Computed values

Calculations on Cr<sub>2</sub>ZrSe in Cmcm with MS2 (remark: not the ground state; doubtful) yield a density of states within about 0.4 eV of the Fermi energy of 0.700 states/eV per atom. With GFN1-xTB (tight binding), we obtain for TiSeS in Imma (1:1 superlattice) (remark: doubtful: it relaxed to a cell whose proportions differ from the given one's by over 8%) a density of states within about 0.4 eV of the Fermi energy of 1.556 states/eV per atom.